First-principles data

C on O's site with added H near the interface of amorphous SiO2 on amorphous InGaZnO4 (1.7 Å into the amorphous InGaZnO4 from interface 1) was studied in r2SCAN (remark: one site in one model; includes a wider rearrangement of the stack; an unsure charge correction; its depth differs with its charge; the passivant doesn't stay bonded at the defect; a nearby site is lower; a lower state of another sort isn't counted; not checked against measurements), where its binding energy (positive if bound) relative to interstitial H 6.0 Å into the amorphous InGaZnO4 (Fermi level at the VBM of amorphous InGaZnO4) equals -0.26 eV, its binding energy (positive if bound) relative to interstitial H 6.0 Å into the amorphous InGaZnO4 (Fermi level at mid-gap of amorphous InGaZnO4) equals -0.26 eV and its binding energy (positive if bound) relative to interstitial H 6.0 Å into the amorphous InGaZnO4 (Fermi level at the CBM of amorphous InGaZnO4) equals -0.26 eV.